DFT results

Q: What does r²SCAN give for gold-site nickel (Ni_Au) in RbKAuSb (space group No. 38) (substituted fraction x = 1/8)?
A: The net spin moment of the cell is 1 μB and the largest spin moment on one atom is 0.862 μB.

Q: What does GGA-PBEsol give for ZrPd2Ag (space group No. 123)?
A: The density of states within about 0.2 eV of the Fermi level is 0.379 states/eV per atom, the mean Fermi velocity is 5.236 10⁵ m/s, the shear modulus (Hill average) is 51.38 GPa, the Young's modulus (Hill average) is 139.2 GPa, the elastic constant C11 is 198.3 GPa and the elastic constant C12 is 170.5 GPa.

Task: estimate the TM result for Pb4CdS5 (space group No. 87).
Answer: electron effective mass 0.22 electron masses

Task: estimate the LDA+SOC result for a neutral Ne interstitial in Hf3N (space group P6322) (24-atom cell, Hf-rich) (remark: doubtful: it includes the strain energy of another functional's geometry).
Answer: formation energy 4.01 eV

Task: estimate the HSE12 result for the (1 0 0) Sn3Sb2As surface (space group No. 139) (8.5-Å-thick slab).
Answer: density of states within about 0.2 eV of the Fermi level 0.358 states/eV per atom

Q: What does HSE06 give for the (11-20) TiVMo2N4 surface (space group No. 156) (4.2-Å-thick slab)?
A: The density of states within about 0.2 eV of the Fermi level is 0.234 states/eV per atom.

Q: What does HSE12 give for the (1 0 0) TaNb2Si2 surface (space group No. 127) (13.4-Å-thick slab)?
A: The computed band gap is 0.00 eV.

Task: estimate the vdW-DF3-opt1 result for RuNi2Cu2 (space group No. 166).
Answer: density of states within about 0.2 eV of the Fermi level 0.872 states/eV per atom

Task: estimate the r²SCAN result for gallium-site cadmium (Cd_Ga) in Mg2PdGa3 (space group No. 194) (substituted fraction x = 1/18).
Answer: density of states within about 0.4 eV of the Fermi level 0.254 states/eV per atom

Task: estimate the HSE06 result for the (1 0 0) Mo3CoNi2Si3 surface (space group No. 44) (3.7-Å-thick slab).
Answer: work function 4.49 eV

Q: What does GGA-PBEsol give for La6RhSb2 (space group P31m)?
A: The density of states within about 0.4 eV of the Fermi level is 1.172 states/eV per atom.

Task: estimate the GGA-PBEsol result for MgSc2CSn (space group No. 10).
Answer: density of states within about 0.4 eV of the Fermi level 0.204 states/eV per atom